First-principles data

## ZrSc₂S₄ [I4/mmm, No. 139], (100) surface plane
RPBE results
remark: on (100), next to Zr
dissociation barrier of adsorbed CO₂ (RPBE): 0.63 eV
dissociative adsorption barrier of gas-phase CO₂ (RPBE): 0.56 eV
CO₂ dissociation TS energy (RPBE): 0.46 eV

## Au₂Cu₆Pd₄Y [Immm, No. 71], (001) surface plane
RPBE results
remark: on the YPd2Au2 side of (001), C next to Pd, O to Pd and Y
dissociation barrier of adsorbed CO₂ (RPBE): 1.41 eV
dissociative adsorption barrier of gas-phase CO₂ (RPBE): 0.88 eV
CO₂ dissociation TS energy (RPBE): 0.88 eV

## Cu₇V₁₀Mg [Amm2, No. 38], (001) surface plane
RPBE results
remark: on the MgCu side of (001), C next to Cu, O to Mg
dissociation barrier of adsorbed CO₂ (RPBE): 1.18 eV
dissociative adsorption barrier of gas-phase CO₂ (RPBE): 0.34 eV
CO₂ dissociation TS energy (RPBE): 0.34 eV